Computed values

| crystal | space group | experimental value | functional | remark | compression modulus [GPa] |
|---|---|---|---|---|---|
| Pt2 S3 Se3 Zr1 | #156 | - | rVV10 | - | 47 |
| Ti3NiCu8 | P-3m1 | - | PET-OMat-S (machine-learned potential) | - | 128 |
| Ag1 Te2 Y1 | #164 | - | HSE06 | - | 49 |
| HfTaNbC2 | Imm2 | - | HSE06 | - | 227 |
| Ag1 Au2 Zn1 | #12 | - | SevenNet-0 (machine-learned potential) | doubtful: it relaxed to a cell whose proportions differ from the given one's by over 8% | 100 |
| yttrium orthovanadate | #141 | bulk modulus 138 GPa | r2SCAN | - | 141 |
| Ba1 Br2 Cd1 O2 Pb1 | #8 | - | SevenNet-l3i5 (machine-learned potential) | - | 28 |
| C4 Mo2 Nb1 Ta1 | #47 | - | PET-OMAD-S (machine-learned potential) | - | 308 |
| V6C3N | R3 | - | MACE-MPA-0 (machine-learned potential) | - | 292 |
| Ge4 Lu2 Mn3 Ni1 | #21 | - | PBEsol | - | 132 |
| Nb2S5 | C2/m | - | MACE-MPA-0 (machine-learned potential) | doubtful: it relaxed to a cell whose proportions differ from the given one's by over 8% | 26 |
| Hf2 La1 Na1 O6 | #146 | - | HSE12s | - | 155 |
| MgPtAgIn | F-43m | - | PBEsol | - | 118 |
| Cd1 Hg2 Mg1 S4 | #121 | - | PBEsol | - | 60 |
| KAgSnF6 | P312 | - | BLYP | - | 25 |
| Al1 As2 Ga2 In2 P3 | #8 | - | PBEsol | - | 71 |
| Ru2 Ta1 Zr1 | #225 | - | MACE-MPA-0 (machine-learned potential) | - | 188 |
| lanthanum orthoantimonate | #88 | - | r2SCAN | - | 121 |
| Ag1 Al1 Te4 Zn2 | #121 | - | HSE06 | - | 47 |
| S3 Se3 Sn2 Ti1 | #156 | - | r2SCAN+rVV10 | - | 36 |
| O12 Sb1 Y6 | #148 | - | SevenNet-l3i5 (machine-learned potential) | - | 142 |
| Ru1 V2 | #164 | - | PBEsol | - | 258 |
| Cr1 N4 Ru3 Ta4 | #107 | - | PBEsol | - | 323 |
| Al1 Cd1 Ir2 | #123 | - | HSE06 | - | 206 |
| Bi2 Cu2 Zr1 | #164 | - | HSE12 | - | 36 |
| Au2 Mg1 Zr1 | #194 | - | PET-MAD-S 1.6 (machine-learned potential) | - | 111 |
| Sn2InN | R-3m | - | PBEsol | - | 60 |
| Hf1 O6 Pb1 Sc2 | #146 | - | MACE-MPA-0 (machine-learned potential) | - | 141 |
| As1 C1 Nb1 Ti1 | #187 | - | PBEsol | - | 206 |
| Ge3 Si1 Ti4 Y4 | #107 | - | PBEsol | - | 95 |
| Cd2HgZnS4 | P3m1 | - | PBEsol | - | 64 |
| Hg2 Sn1 Te4 Tl2 | #12 | - | PET-OMAD-S (machine-learned potential) | - | 25 |